Calculated properties

Q: What does RPBE on rescaled rev-vdW-DF2 geometries give for atomic hydrogen incorporated interstitially just below the (111)-oriented Rh surface (H in its lowest-energy position at 2.15–4.3 Å depth, 1.8 atoms nm⁻²) (remark: the same calculation in rev-vdW-DF2 missed its lab check on pure metals)?
A: The hydrogen absorption energy E_abs referenced to gas-phase 1/2 H2 (negative values are exothermic) is 0.42 eV and the energy relative to the adsorbed state H* is 0.80 eV.

Task: estimate the rev-vdW-DF2 result for subsurface interstitial N under the W(110) surface (1.8 N atoms/nm², most stable site up to 2.15 Å deep) (remark: this method missed its lab check on pure metals).
Answer: E_abs = E(host + N) − E(host) − [E(NH3, gas) − 3/2 E(H2, gas)] 1.32 eV and energy relative to the adsorbed state N* 2.45 eV

Q: What does RPBE on rescaled rev-vdW-DF2 geometries give for interstitial B in the subsurface of Ni/Si-terminated NiSi(111) (axes b < a < c, 1.3 B atoms/nm², most stable site 2.15 to 4.3 Å deep) (remark: the same calculation in rev-vdW-DF2 missed its lab check on pure metals)?
A: The E_abs = E(host + B) − E(host) − [E(BH3, gas) − 3/2 E(H2, gas)] is 0.78 eV and the energy relative to the adsorbed state B* is 1.58 eV.

Task: estimate the r²SCAN+rVV10 on rescaled rev-vdW-DF2 geometries result for interstitial C in the subsurface of Al/Co-terminated CoAl(110) (1.5 C/nm², most stable site at depth ≤ 2.15 Å) (remark: the same calculation in rev-vdW-DF2 missed its lab check on pure metals; the slab may have a lower magnetic state).
Answer: E_abs (C reference: CH4(g) − 2 H2(g), exothermic if < 0) 2.66 eV and energy relative to the adsorbed state C* 0.90 eV

Task: estimate the rev-vdW-DF2 result for subsurface interstitial H under the Si-terminated tetragonal MoSi2(112) surface (1.2 H atoms/nm², most stable site up to 2.15 Å deep) (remark: this method missed its lab check on pure metals).
Answer: hydrogen absorption energy E_abs referenced to gas-phase 1/2 H2 (negative values are exothermic) 0.68 eV and energy relative to the adsorbed state H* 1.22 eV

Task: estimate the RPBE on rescaled rev-vdW-DF2 geometries result for interstitial O in the subsurface of Si-terminated tetragonal WSi2(112) (1.2 O/nm², most stable site at depth ≤ 2.15 Å) (remark: the same calculation in rev-vdW-DF2 missed its lab check on pure metals; a host atom moved far off its site).
Answer: absorption energy (O referenced to gas-phase H2O − H2, negative = exothermic) 2.28 eV and energy relative to the adsorbed state O* 2.95 eV

Task: estimate the rev-vdW-DF2 result for subsurface interstitial F under the Al-terminated γ-TiAl(110) surface (indices of the four-atom cell, 1.5 F atoms/nm², most stable site 2.15 to 5 Å deep) (remark: this method missed its lab check on pure metals).
Answer: reaction energy for HF(g) → F(absorbed) + ½ H2(g) (negative if exothermic) 0.86 eV and energy relative to the adsorbed state F* 2.43 eV

Task: estimate the BEEF-vdW on rescaled rev-vdW-DF2 geometries result for atomic hydrogen incorporated interstitially just below the (100)-oriented Cu surface (H in its lowest-energy position at 2.15–4.3 Å depth, 1.7 atoms nm⁻²) (remark: the same calculation in rev-vdW-DF2 missed its lab check on pure metals).
Answer: hydrogen absorption energy E_abs referenced to gas-phase 1/2 H2 (negative values are exothermic) 0.60 eV and energy relative to the adsorbed state H* 0.48 eV

Q: What does RPBE on rescaled rev-vdW-DF2 geometries give for atomic nitrogen incorporated interstitially just below the Al-terminated (100) facet of RuAl (N in its lowest-energy position at 2.15–4.3 Å depth, 1.4 atoms nm⁻²) (remark: the same calculation in rev-vdW-DF2 missed its lab check on pure metals)?
A: The E_abs = E(host + N) − E(host) − [E(NH3, gas) − 3/2 E(H2, gas)] is 1.86 eV and the energy relative to the adsorbed state N* is 1.22 eV.

Q: What does RPBE on rescaled rev-vdW-DF2 geometries give for subsurface interstitial P under the Si-terminated CoSi2(111) surface (2.0 P atoms/nm², most stable site up to 2.58 Å deep) (remark: the same calculation in rev-vdW-DF2 missed its lab check on pure metals; the thin clean slab is slightly more stable with its upper planes slid; metastable, as a structure with a displaced host atom lies over 1 eV lower)?
A: The E_abs = E(host + P) − E(host) − [E(PH3, gas) − 3/2 E(H2, gas)] is 2.84 eV and the energy relative to the adsorbed state P* is 3.08 eV.

Q: What does rev-vdW-DF2 give for atomic nitrogen incorporated interstitially just below the (111)-oriented Mo surface (N in its lowest-energy position at 2.15–4.3 Å depth, 1.9 atoms nm⁻²) (remark: this method missed its lab check on pure metals)?
A: The E_abs = E(host + N) − E(host) − [E(NH3, gas) − 3/2 E(H2, gas)] is 0.87 eV and the energy relative to the adsorbed state N* is 1.60 eV.

Q: What does BEEF-vdW on rescaled rev-vdW-DF2 geometries give for atomic oxygen incorporated interstitially just below the (111)-oriented Ir surface (O in its lowest-energy position at 2.15–4.3 Å depth, 1.7 atoms nm⁻²) (remark: the same calculation in rev-vdW-DF2 missed its lab check on pure metals)?
A: The absorption energy (O referenced to gas-phase H2O − H2, negative = exothermic) is 4.62 eV and the energy relative to the adsorbed state O* is 4.00 eV.

Task: estimate the RPBE on rescaled rev-vdW-DF2 geometries result for atomic nitrogen incorporated interstitially just below the Al-terminated (110) facet of Al3Ta (N in its lowest-energy position at 2.15–4.3 Å depth, 1.4 atoms nm⁻²) (remark: the same calculation in rev-vdW-DF2 missed its lab check on pure metals).
Answer: E_abs = E(host + N) − E(host) − [E(NH3, gas) − 3/2 E(H2, gas)] 1.72 eV and energy relative to the adsorbed state N* 1.36 eV

Task: estimate the rev-vdW-DF2 result for subsurface interstitial H under the Ni-terminated δ-Ni2Si(100) surface (axes b < a < c, 1.9 H atoms/nm², most stable site up to 2.15 Å deep) (remark: this method missed its lab check on pure metals; the clean slab may be magnetic).
Answer: hydrogen absorption energy E_abs referenced to gas-phase 1/2 H2 (negative values are exothermic) 0.53 eV

Q: What does BEEF-vdW on rescaled rev-vdW-DF2 geometries give for interstitial H in the subsurface of Al/Ir-terminated IrAl(110) (2.0 H/nm², most stable site at depth ≤ 2.15 Å) (remark: the same calculation in rev-vdW-DF2 missed its lab check on pure metals)?
A: The hydrogen absorption energy E_abs referenced to gas-phase 1/2 H2 (negative values are exothermic) is 1.01 eV and the energy relative to the adsorbed state H* is 1.43 eV.

Task: estimate the rev-vdW-DF2 result for subsurface interstitial N under the ferromagnetic Co(0001) surface (2.1 N/nm², most stable site at depth ≤ 2.15 Å) (remark: this method missed its lab check on pure metals).
Answer: E_abs = E(host + N) − E(host) − [E(NH3, gas) − 3/2 E(H2, gas)] 1.31 eV and energy relative to the adsorbed state N* 1.00 eV

Task: estimate the RPBE on rescaled rev-vdW-DF2 geometries result for interstitial C in the subsurface of Al/Sc-terminated Al3Sc(111) (1.1 C/nm², most stable site at depth ≤ 2.15 Å) (remark: the same calculation in rev-vdW-DF2 missed its lab check on pure metals).
Answer: E_abs (C reference: CH4(g) − 2 H2(g), exothermic if < 0) 1.84 eV and energy relative to the adsorbed state C* -0.40 eV

Task: estimate the rev-vdW-DF2 result for interstitial H in the subsurface of Co/Si-terminated CoSi(100) (H in its lowest-energy position at 2.15–4.3 Å depth, 1.3 atoms nm⁻²) (remark: this method missed its lab check on pure metals; the clean slab may be magnetic).
Answer: hydrogen absorption energy E_abs referenced to gas-phase 1/2 H2 (negative values are exothermic) 0.76 eV

Task: estimate the rev-vdW-DF2 result for atomic hydrogen incorporated interstitially just below the (0001)-oriented Ru surface (H in its lowest-energy position at 2.15–4.3 Å depth, 1.7 atoms nm⁻²) (remark: this method missed its lab check on pure metals).
Answer: hydrogen absorption energy E_abs referenced to gas-phase 1/2 H2 (negative values are exothermic) 0.40 eV and energy relative to the adsorbed state H* 1.01 eV

Task: estimate the r²SCAN+rVV10 on rescaled rev-vdW-DF2 geometries result for subsurface interstitial H under the Si-terminated MnP-type RhSi(011) surface (axes b < a < c, 1.3 H atoms/nm², most stable site up to 2.15 Å deep) (remark: the same calculation in rev-vdW-DF2 missed its lab check on pure metals).
Answer: hydrogen absorption energy E_abs referenced to gas-phase 1/2 H2 (negative values are exothermic) 0.56 eV and energy relative to the adsorbed state H* 0.89 eV

Q: What does RPBE on rescaled rev-vdW-DF2 geometries give for atomic nitrogen incorporated interstitially just below the Si-terminated (111) facet of NiSi2 (N in its lowest-energy position at 2.58–5.16 Å depth, 2.0 atoms nm⁻²) (remark: the same calculation in rev-vdW-DF2 missed its lab check on pure metals; a whole plane shifted sideways, so it may depend on the slab's size)?
A: The E_abs = E(host + N) − E(host) − [E(NH3, gas) − 3/2 E(H2, gas)] is 2.56 eV and the energy relative to the adsorbed state N* is 0.78 eV.

Task: estimate the RPBE on rescaled rev-vdW-DF2 geometries result for interstitial O in the subsurface of Al/Ni-terminated NiAl(110) (1.4 O/nm², most stable site at depth ≤ 2.15 Å) (remark: the same calculation in rev-vdW-DF2 missed its lab check on pure metals).
Answer: absorption energy (O referenced to gas-phase H2O − H2, negative = exothermic) 1.85 eV and energy relative to the adsorbed state O* 2.30 eV

Q: What does RPBE on rescaled rev-vdW-DF2 geometries give for atomic oxygen incorporated interstitially just below the Si-terminated (110) facet of Mo3Si (O in its lowest-energy position at 2.15–4.3 Å depth, 1.5 atoms nm⁻²) (remark: the same calculation in rev-vdW-DF2 missed its lab check on pure metals)?
A: The absorption energy (O referenced to gas-phase H2O − H2, negative = exothermic) is 2.90 eV and the energy relative to the adsorbed state O* is 3.19 eV.

Q: What does rev-vdW-DF2 give for subsurface interstitial C under the Si-terminated PtSi(011) surface (axes b < a < c, 1.3 C atoms/nm², most stable site 2.37 to 4.73 Å deep) (remark: this method missed its lab check on pure metals)?
A: The E_abs (C reference: CH4(g) − 2 H2(g), exothermic if < 0) is 4.24 eV and the energy relative to the adsorbed state C* is 0.88 eV.